DFT results

Q: What does r²SCAN, from the optical spectrum give for CaPtIn<sub>2</sub> (Cmcm)?
A: The plasma energy of the free electrons is 4.91 eV.

Task: estimate the r2SCAN result for Sr2PdTl (Fm-3m).
Answer: formation energy -0.41 eV per atom